DFT results

When the removal of one surface atom as H2O(g) on surface obtained by adsorbing 3.4 HF per nm² on the bare (111) face of bixbyite-structured In2O3 (1.78 nm² surface cell) is calculated with rev-vdW-DF2//r2SCAN+rVV10 (remark: not checked against measurements; a rebuilt layer, which a real surface needn't reach; an upper bound), the removal energy (at the easiest site found, with any ligands taken from the surface) is 1.14 eV.
We ran HSE06//r2SCAN+rVV10 on the removal of one surface atom as MgBr2(g) on initially bare MgO(100), after replacing 2.8 O per nm² by 2 Br each (1.41 nm² surface cell) (remark: not checked against measurements; a rebuilt layer, which a real surface needn't reach; an upper bound) and found that its removal energy (at the easiest site found, with any ligands taken from the surface) is 1.96 eV.
We ran RPBE//r2SCAN+rVV10 on the removal of one surface atom as Cu(g) on Cu(100) + 15.8 Cl/nm² (adsorbed on the bare surface) (1.01 nm² surface cell) (remark: not checked against measurements; a rebuilt layer, which a real surface needn't reach; an upper bound) and found that its removal energy (at the easiest site found, with any ligands taken from the surface) is 3.15 eV.
When the removal of one surface atom as Ru(g) on clean RuAl(110) surface after uptake of 4.0 Cl atoms/nm² (1.00 nm² surface cell) is calculated with r2SCAN+rVV10 (remark: not checked against measurements; an upper bound; r2SCAN+rVV10's magnetism here may be an artefact), the removal energy (at the easiest site found, with any ligands taken from the surface) is 7.09 eV.
When the removal of one surface atom as AlCl3(g) on Cl-substituted hydroxylated α-Al2O3(0001), initially 15.3 bridging OH per nm², with 15.3 per nm² of them replaced by Cl (1.37 nm² surface cell) is calculated with HSE06//r2SCAN+rVV10 (remark: not checked against measurements; a rebuilt layer, which a real surface needn't reach; an upper bound), the removal energy (at the easiest site found, with any ligands taken from the surface) is 0.51 eV.
When the removal of one surface atom as AgI(g) on Ag(111) + 3.5 I/nm² (adsorbed on the bare surface) (0.86 nm² surface cell) is calculated with rev-vdW-DF2//r2SCAN+rVV10 (remark: not checked against measurements; an upper bound), the removal energy (at the easiest site found, with any ligands taken from the surface) is 3.34 eV.
When the removal of one surface atom as Ti(g) on TiN(111), with a full layer of O in the places of the next N, after adsorbing 9.7 Cl per nm² (0.93 nm² surface cell) is calculated with RPBE//r2SCAN+rVV10 (remark: not checked against measurements; a rebuilt layer, which a real surface needn't reach; an upper bound), the removal energy (at the easiest site found, with any ligands taken from the surface) is 11.78 eV.
When the removal of one surface atom as H2O(g) on pristine rutile TiO2(110) after adsorption of 1.7 HCl/nm² (1.15 nm² surface cell) is calculated with HSE06//r2SCAN+rVV10 (remark: not checked against measurements; an upper bound; sensitive to the slab's thickness), the removal energy (at the easiest site found, with any ligands taken from the surface) is 2.69 eV.
We ran rev-vdW-DF2//r2SCAN+rVV10 on the removal of one surface atom as GaF3(g) on pristine GaN(10-10) after adsorption of 6.1 HF/nm² (0.99 nm² surface cell) (remark: not checked against measurements; an upper bound) and found that its removal energy (at the easiest site found, with any ligands taken from the surface) is 6.57 eV.
When the removal of one surface atom as HfF4(g) on OH-covered amorphous HfO2 (6.7 nm⁻²) at a HF coverage of 3.3 nm⁻² (1.20 nm² surface cell) is calculated with RPBE//r2SCAN+rVV10 (remark: not checked against measurements; a rebuilt layer, which a real surface needn't reach; an upper bound; one patch of a glass that a learned potential made), the removal energy (at the easiest site found, with any ligands taken from the surface) is 2.54 eV.
We ran rev-vdW-DF2//r2SCAN+rVV10 on the removal of one surface atom as SiF(g) on F-exchanged Si(110):H (one H per top Si atom) with 7.2 H per nm² converted to F (1.25 nm² surface cell) (remark: not checked against measurements; an upper bound) and found that its removal energy (at the easiest site found, with any ligands taken from the surface) is 4.99 eV.
We ran rev-vdW-DF2//r2SCAN+rVV10 on the removal of one surface atom as SiCl(g) on Si0.5Ge0.5(100), with OH on each dimer's Si and H on its Ge, on alternate sides of the row, after replacing 2.4 OH per nm² by Cl (1.23 nm² surface cell) (remark: not checked against measurements; an upper bound; one random arrangement of the alloy) and found that its removal energy (at the easiest site found, with any ligands taken from the surface) is 5.13 eV.